Computed values

With DFT-PBEsol, we obtain for H-segregated W(001)/TiN(001) coincidence interface (one solute atom per 0.80 nm², matched at 8:9 surface cells, rotated by 45°, TiN strained by -0.2% and -0.2%) (remark: not checked against measurements; an idealized interface, with no sites tried inside the TiN) an E_seg at the most stable segregation site, relative to an interstitial site in bulk W (negative if bound) of -1.18 eV.